[r2SCAN] tungsten molybdenum nitride (WMoN) (#57): net magnetic moment = 0.00 μB per atom
[r2SCAN+rVV10] rock-salt ScSb (Fm-3m): net magnetic moment = 0.00 μB per atom
[r2SCAN] rhombohedral potassium metaniobate (#160): net magnetic moment = 0.00 μB per atom
[r2SCAN] VOF3 (vanadium trifluoride oxide) (#113): net magnetic moment = 0.00 μB per atom
[r2SCAN] bismuth nickel oxide (BiNi6O8) (#225): net magnetic moment = 0.05 μB per atom
[r2SCAN] palladium gold oxide (Pd7Au2O10) (#2): net magnetic moment = 0.00 μB per atom
[r2SCAN+D4] Cu2Te (Fm-3m): net magnetic moment = 0.00 μB per atom
[r2SCAN+rVV10] Hg2SnS4 (I-42m): net magnetic moment = 0.00 μB per atom
[r2SCAN+rVV10] CSe2 (carbon diselenide) (#122): net magnetic moment = 0.00 μB per atom
[r2SCAN+rVV10] ScSbTe3 (C2/c): net magnetic moment = 0.00 μB per atom
[r2SCAN+rVV10] 4H-aluminium nitride (#186): net magnetic moment = 0.00 μB per atom
[r2SCAN] LiLa3Al6Th4Si6O10 (#160): net magnetic moment = 0.00 μB per atom
[r2SCAN] zinc tungsten nitride (ZnWN2) (#160): net magnetic moment = 0.00 μB per atom
[r2SCAN] Y-Zr-In compound YZr3In2 (#123) (remark: the magnetic order is undecided): net magnetic moment = 0.02 μB per atom
[optB86b-vdW] yttrium nitride (Y4N3) (#166): net magnetic moment = 0.00 μB per atom
[rev-vdW-DF2] lead antimonide (Pb4Sb3) (#166): net magnetic moment = 0.00 μB per atom
[PBEsol] palladium gold germanide (Pd7AuGe) (#44): net magnetic moment = 0.00 μB per atom
[r2SCAN+rVV10] cesium dysprosium zinc telluride (CsDyZnTe3) (#63) (remark: 4f moments left out): net magnetic moment = 0.00 μB per atom
[r2SCAN+rVV10] NdNOF4 (#11) (remark: 4f moments left out): net magnetic moment = 0.00 μB per atom
[r2SCAN] Zr4Mo4GeSiC6 (#187): net magnetic moment = 0.00 μB per atom
[r2SCAN+rVV10] Sc-Pd compound Sc4Pd (#139): net magnetic moment = 0.00 μB per atom
[r2SCAN+rVV10] potassium bismuth oxide (K23Bi9O24) (#8): net magnetic moment = 0.00 μB per atom
[r2SCAN+rVV10] Zn3GeP2Se2 (#6): net magnetic moment = 0.00 μB per atom
[r2SCAN+rVV10] (NOF2)(BF4) (#5): net magnetic moment = 0.00 μB per atom
[HSEsol] K2Hf3O6(O2) (#12): net magnetic moment = 0.00 μB per atom
[PBEsol] BiScTeO6 (#19): net magnetic moment = 0.00 μB per atom
[r2SCAN] strontium zinc fluoride (SrZn2F6) (#162): net magnetic moment = 0.00 μB per atom
[r2SCAN] cesium mercury indium selenide (CsHgInSe3) (#15): net magnetic moment = 0.00 μB per atom
[r2SCAN+U] K3VO3 (C2/m): net magnetic moment = 0.00 μB per atom
[PBEsol] magnesium nickel hydride (MgNi4H4) (#87): net magnetic moment = 0.00 μB per atom
[r2SCANh] lanthanum scandium niobium oxide (LaScNb6O12) (#162): net magnetic moment = 0.00 μB per atom
[PBEsol] Ac2O3 (actinium sesquioxide) (#12): net magnetic moment = 0.00 μB per atom